First-principles data

According to r2SCAN meta-GGA, cubic Al6CuAg [Fm-3m, no. 225] (remark: doubtful) has a density of states N(E) averaged over approximately EF ± 0.2 eV of 0.398 states/eV per atom.
According to BLYP, Ba2NF [R-3m] has a calculated direct gap Eg,dir of 1.325 eV.
At the r2SCAN meta-GGA level, monoclinic Nb3SeTe8 [C2/m, no. 12] (+1.12% shear strain between [100] and [010]) shows a density of states N(E) averaged over approximately EF ± 0.4 eV of 0.636 states/eV per atom.
According to HISS, BaSrHgSb2 [Cmc21] has a volume of 35 Å^3/atom.
At the PBEsol+DMFT level, trigonal ordered WTiS3.5Se0.5 [P3m1, no. 156] shows a calculated energy gap of 0.0 eV.
According to PET-OMAD-S (machine-learned potential), hexagonal Zr4GeC2As [P-6m2, no. 187] has a Hill shear modulus of 86.07 GPa, a Young's modulus E in the Hill approximation of 216.3 GPa, an elastic stiffness constant C11 of 234.1 GPa, an elastic stiffness constant C12 of 92.95 GPa, an elastic stiffness constant C13 of 106.9 GPa and an elastic stiffness constant C33 of 254.3 GPa.
According to DFT-LDA, hexagonal Al6Ti2Y [P6/mmm, no. 191] has a ΔHf of -0.3 eV/atom.
At the DFT (PBEsol) level, SnZrI4Cl2 [P-1] shows a density ρ of 4.571 g/cm^3, a mean distance to the closest neighbouring atom of 2.702 Å, an a-axis lattice constant of 6.965 Å, a cell parameter along the b axis of 7.182 Å, a c-axis lattice parameter of 7.455 Å and an average distance from Cl to the nearest atom of 2.464 Å.
At the r2SCAN meta-GGA level, Cr3Ru [Immm] shows a ΔHf of 0.3 eV/atom.
According to r2SCAN meta-GGA, tetragonal AlGa2N3 [I-4m2, no. 119] (+1.6% uniaxial strain along [110]) has an a-axis lattice constant of 3.173 Å, a c-axis lattice parameter of 13.28 Å, a density ρ of 5.179 g/cm^3, a mean distance to the closest neighbouring atom of 1.924 Å, a shortest N–neighbor distance in the first coordination shell of 1.898 Å and a maximum first-shell N–neighbour separation r_max of 1.956 Å.
According to PET-OMAD-S (machine-learned potential), rhombohedral WNbTa2S6 [R3, no. 146] has an elastic stiffness constant C44 of 131.0 GPa, a Poisson's ratio (Voigt–Reuss–Hill average) of 0.268, an aggregate compressional wave velocity VP of 5.574 km s⁻¹, a shear sound speed (polycrystalline) of 3.136 km s⁻¹ and a Debye temperature (elastic) of 403.6 K.
According to HSE06 hybrid DFT, NiAs-type SnCu [P63/mmc] (-2.4% biaxial strain in the (10-10) plane) has a lowest optical phonon frequency at Γ (imaginary shown as negative) of 110.5 cm^-1.